Calculated properties

Measurements on Fe3Al (DO3, Fm-3m) find a linear thermal expansion coefficient of 19 10⁻⁶/K. r2SCAN gives L12 Fe3Al an orientationally averaged coefficient of linear thermal expansion αL at 300 K from fully quasiharmonic r²SCAN calculations of 11.7 10⁻⁶/K and a percentage of the positive CTE contribution offset by negative-Grüneisen modes at 300 K (r2SCAN) of 0.00 %. r2SCAN predicts that HfGeO4 (I41/a, #88) has an orientationally averaged coefficient of linear thermal expansion αL at 300 K from fully quasiharmonic r²SCAN calculations of 4.8 10⁻⁶/K and a percentage of the positive CTE contribution offset by negative-Grüneisen modes at 300 K (r2SCAN) of 0.00 %.